Computed values

SnSi3 (R3m, rhombohedral)
functional: GFN1-xTB (tight binding)
bulk modulus B: 74 GPa

BaCd2Sb2 (P-3m1), on the lattice of BaCd2As2
functional: PET-MAD-S 1.6 (machine-learned potential)
bulk modulus B: 79 GPa

InGa3Te4 (P3m1, trigonal)
functional: PET-MAD-S 1.6+D3(BJ) (machine-learned potential)
bulk modulus B: 24 GPa

In4Te2SeS (P3m1, trigonal)
functional: PBE+D3(BJ)
bulk modulus B: 25 GPa